DFT results

1. Mg₃Ni₄P₄ (C2/m), Cu substituting for Ni (Cu_{Ni}), 1 out of 12: r2SCAN+rVV10 density of states within about 0.4 eV of the Fermi level 0.385 states/eV per atom
2. CMn₆N₂ (P3̄1m), Cl substituting for N (Cl_{N}), 1 out of 6: SOGGA density of states within about 0.4 eV of the Fermi level 0.839 states/eV per atom, spin polarisation near the Fermi level 12.50 %, net spin moment of the cell 41.76 μB, largest spin moment on one atom 2.542 μB